Calculated properties

Compound; Symmetry; Case; Method; Result
SrTiNi2Bi2; R3m; -0.8% biaxial strain in the (0001) plane; DFT-LDA; N(E) within ~0.2 eV of EF 0.307 states/eV per atom
In3YN4; No. 65; (100) biaxial strain, ε = +1.5%; MACE-MPA-0 (machine-learned potential); mean atomic volume 13.8 Å^3/atom
TiY2SiO7; No. 8; -; MACE-MPA-0 (machine-learned potential); wavenumber of the lowest-lying optical phonon at the Brillouin zone centre (negative if imaginary) 107.8 cm-1
SrGe6N8; Imm2; -; DFT (PBEsol); reciprocal of the direction-averaged inverse hole effective mass 1.311 m₀